{"compound": "Ca3Al2Se6O18", "space_group": "R-3c, no. 167", "method": "r²SCAN shifted to the HSE06 gap", "ordinary-ray index of refraction at a wavelength of 589 nm": 1.91, "c-axis refractive index at 589 nm": 1.77}